Calculations on pekovite (B2O8Si2Sr) with r2SCAN meta-GGA yield an electronic permittivity of 2.69. Calculations on F6Pb2Sr [I4/mmm] with r2SCAN meta-GGA yield an electronic permittivity of 2.82, a lowest optical vibration at Γ of 54 cm⁻¹, a highest vibration at Γ, with the longitudinal shift of 357 cm⁻¹ and a mean frequency of the polar vibrations of 111 cm⁻¹. With r2SCAN meta-GGA, we obtain for TlCa2BiTe4 [Cmmm] an electronic permittivity of 14.54. With r2SCAN meta-GGA, we obtain for Ba2GaO6Ta [Fm-3m] an electronic permittivity of 4.49, a lowest optical vibration at Γ of 132 cm⁻¹, a highest vibration at Γ, with the longitudinal shift of 789 cm⁻¹ and a mean frequency of the polar vibrations of 218 cm⁻¹. With r2SCAN meta-GGA, we obtain for KAuTe [Pmma] an electronic permittivity of 5.17, a lowest optical vibration at Γ of 23 cm⁻¹ and a highest vibration at Γ, with the longitudinal shift of 200 cm⁻¹. With HSE06 hybrid DFT, we obtain for Na2O2STi [C2/c] an electronic permittivity of 3.41, a lowest optical vibration at Γ of 65 cm⁻¹ and a highest vibration at Γ, with the longitudinal shift of 750 cm⁻¹. With r2SCAN meta-GGA, we obtain for Lu3In3SnTe7 [R3] an electronic permittivity of 13.63. Calculations on BF5Mg [Cmc21] with r2SCAN meta-GGA yield an electronic permittivity of 1.69.